Calculated properties

1. Pt3Pd12Ru [P4/mmm, no. 123]: r2SCAN meta-GGA net moment 0.47 μB/atom
2. CrBa2O3F [P4/nmm, no. 129]: r²SCAN+U net moment 0.00 μB/atom
3. CoSeS [P213]: r2SCAN meta-GGA net moment 0.33 μB/atom
4. MnVF5 [C2/c]: r²SCAN+U net moment 1.00 μB/atom
5. BiMg2MnO6 [R3]: r²SCAN+U net moment 0.20 μB/atom
6. Sr2CrPuO6 [P-1]: r²SCAN+U net moment 0.00 μB/atom
7. IrRbCl6 [R-3m, no. 166]: r²SCAN+rVV10 net moment 0.00 μB/atom
8. Co2Sc2Si [C2/c, no. 15]: r2SCAN meta-GGA net moment 0.00 μB/atom
9. Ti7Se12 [P-1]: r2SCAN meta-GGA net moment 0.00 μB/atom
10. Sn2Ni9Mo [P4/mmm, no. 123]: r2SCAN meta-GGA net moment 0.07 μB/atom
11. PuCa2Rb3O6 [C2/m, no. 12]: r2SCAN meta-GGA net moment 0.00 μB/atom
12. MoSc6Sb2 [P-62m, no. 189]: r2SCAN meta-GGA net moment 0.00 μB/atom
13. NpLiF6 [Fm-3m, no. 225]: r2SCAN meta-GGA net moment 0.25 μB/atom
14. CuNi [Cm, no. 8]: r2SCAN meta-GGA net moment 0.00 μB/atom
15. CrK2S3 [C2/c, no. 15]: r²SCAN+rVV10 net moment 0.33 μB/atom
16. RuCo2Y2 [C2/c, no. 15]: r2SCAN meta-GGA net moment 0.56 μB/atom
17. ZnCeAsO [P4/nmm, no. 129]: r2SCAN meta-GGA net moment 0.25 μB/atom
18. TcScLaO6 [C2, no. 5]: r2SCAN meta-GGA net moment 0.11 μB/atom
19. In2Sc5Si2 [Cmce, no. 64]: r2SCAN meta-GGA net moment 0.00 μB/atom
20. IrZnCa2O6 [C2/m, no. 12]: r2SCAN meta-GGA net moment 0.00 μB/atom
21. Ba4Sr3Ca [C2/m]: r2SCAN meta-GGA net moment 0.00 μB/atom
22. PdSb2O6 [P321, no. 150]: r2SCAN meta-GGA net moment 0.00 μB/atom
23. TaFeKS3 [P2_1/m, no. 11]: r2SCAN meta-GGA net moment 0.00 μB/atom
24. Sc3Y4 [I4/mmm, no. 139]: r2SCAN meta-GGA net moment 0.09 μB/atom
25. CaSc5 [Cm]: r2SCAN meta-GGA net moment 0.00 μB/atom
26. Co10YLa [Pmmm, no. 47]: r2SCAN meta-GGA net moment 1.30 μB/atom
27. FrMgNiF6 [Imma]: r²SCAN+U net moment 0.00 μB/atom
28. ZnEuNa2Sb2 [Pmc2_1, no. 26]: r²SCAN+rVV10 net moment 1.17 μB/atom
29. RbCuUSe4 [P21/m]: r²SCAN+rVV10 net moment 0.21 μB/atom
30. Al3Mo4 [I4/mmm, no. 139]: r2SCAN meta-GGA net moment 0.05 μB/atom
31. ZnCuIr2Ba4 [P-6m2, no. 187]: r²SCAN+rVV10 net moment 0.00 μB/atom
32. ZnCr4GeC2 [P-6m2, no. 187]: r2SCAN meta-GGA net moment 0.07 μB/atom